Calculated properties

TASK run on H₂N₂SnTi (P4mm) finished: calculated band-gap energy = 0.00 eV
HSEsol+SOC run on lead magnesium oxide (Pb₃MgO) (Pm3̄m) finished: calculated band-gap energy = 0.00 eV
optB88-vdW run on NaHg2GaO4 (I-42m) (remark: doubtful: it relaxed to a cell whose proportions differ from the given one's by over 8%) finished: calculated band-gap energy = 0.17 eV
r²SCAN run on WMo₃ intermetallic (P2/m) finished: calculated band-gap energy = 0.00 eV
HSE06 run on Sc2FeIn (P4/mmm) finished: calculated band-gap energy = 0.00 eV
r²SCAN run on AuIn₂Mg₂PdZr₂ (P4̄m2) finished: calculated band-gap energy = 0.00 eV
B3LYP run on Ca₄GeO₈Si (Cmmm) finished: calculated band-gap energy = 6.22 eV
HSE06+D3(BJ) run on C11H20N2O3 (P1) finished: calculated band-gap energy = 6.31 eV
LDA run on barium lead telluride (Ba₂PbTe₃) (P3̄m1) finished: calculated band-gap energy = 1.56 eV
rev-vdW-DF2 run on Pt3S2Se2Te2 (P3m1), +3% uniaxial strain along [11-20] finished: calculated band-gap energy = 0.00 eV
SG4 run on Ag₅Al₃ intermetallic (C2/m) finished: calculated band-gap energy = 0.00 eV
r²SCAN run on Br₆Cs₃Sb (Fm3̄m) finished: calculated band-gap energy = 3.17 eV
optB88-vdW run on WMoGeSi3 (P4mm), +2.25% biaxial strain in the (001) plane finished: calculated band-gap energy = 0.00 eV
PBE0 run on Pb3Hg3S2Se4 (P-3m1) (remark: doubtful) finished: calculated band-gap energy = 0.55 eV
MS-B86bl run on LaAgSbF (P4/nmm), -3% uniaxial strain along [001] finished: calculated band-gap energy = 0.00 eV
PBEsol run on lead yttrium niobium oxide (Pb₂YNbO₆) (C2/m), (001) biaxial strain, ε = +2.4% finished: calculated band-gap energy = 1.94 eV
rev-vdW-DF2 run on α-titanous chloride, lattice fixed to that of VCl₃ finished: calculated band-gap energy = 0.00 eV
PBEsol run on GeO₄Si (Cmmm) finished: calculated band-gap energy = 3.04 eV
PBEsol run on AuK₃Na₂O₂Te (P4̄m2) finished: calculated band-gap energy = 1.58 eV
evGW0@PBEsol run on N₂STi₂ (Cmc2₁) (remark: doubtful: the step to a band edge, which was taken from another method's bands, may not hold here) finished: calculated band-gap energy = 3.05 eV
PBEsol run on Au₄Mn₂Li₃ intermetallic (C2/m) finished: calculated band-gap energy = 0.00 eV
rVV10 run on hafnium titanium tin sulfide (HfTi₂SnS₈) (P3m1) finished: calculated band-gap energy = 0.37 eV
TASK run on Cl₆PbSi (Fm3̄m) finished: calculated band-gap energy = 3.25 eV
SG4 run on niobium tin gold carbide (Nb₈Sn₃AuC₄) (Imm2), under an applied pressure of 3 GPa finished: calculated band-gap energy = 0.00 eV